DFT-r2SCAN predicts that Hf2WB2 [P4/mbm, tetragonal] has an E_form of -0.61 eV atom⁻¹.
DFT-r2SCAN gives YTaC2 [R-3m, rhombohedral] an E_form of -0.63 eV atom⁻¹.
DFT (LDA) gives Ba2IrPtBr [P-6m2] an E_form of -1.07 eV atom⁻¹.
DFT-r2SCAN gives Tl2Ag2SiSe4 [Ibam, orthorhombic] an E_form of -0.44 eV atom⁻¹.
DFT-r2SCAN predicts that Ni3InPbS2 [R-3m, rhombohedral] has an E_form of -0.43 eV atom⁻¹.
DFT-r2SCAN gives Sr2MoO5 [P4mm, tetragonal] an E_form of -2.68 eV atom⁻¹.
r2SCAN+rVV10 predicts that Hg2HfCl6 [I-4, tetragonal] has an E_form of -1.46 eV atom⁻¹.
r2SCAN+rVV10 predicts that RbReO2Cl4 [P1, triclinic] (spin-restricted) has an E_form of -1.45 eV atom⁻¹.
r2SCAN+rVV10 gives MgGa2Te2Se2 [P1] an E_form of -0.73 eV atom⁻¹.
DFT-r2SCAN predicts that Sr2MgPt2 [Immm, orthorhombic] has an E_form of -0.83 eV atom⁻¹.
r2SCAN+rVV10 predicts that NH3F [R-3m, rhombohedral] has an E_form of -0.89 eV atom⁻¹.
r2SCAN+rVV10 predicts that KCu2NbS4 [Ama2, orthorhombic] has an E_form of -0.98 eV atom⁻¹.